First-principles data

- CO adsorbed on O-precovered Mo(110) with 11.4 O atoms per nm², 1.75 nm² cell: rev-vdW-DF2 (remark: the layer rearranges into a higher form than its reference, and a lower one may exist; the layer has a lower arrangement that the search missed) shortest interfacial C–Mo bond, adsorbate C to surface Mo 2.12 angstrom, shortest interfacial O–Mo bond, adsorbate O to surface Mo 2.18 angstrom, d(C–O) in the adsorbate 1.32 angstrom
- 1,2,4-triazole adsorbed on bare β-Mo2N(001), coverage 0.69 per nm², intact: rev-vdW-DF2 (remark: the surface is metastable, as it has a lower form) closest bonding distance of adsorbate C to surface Mo 2.24 angstrom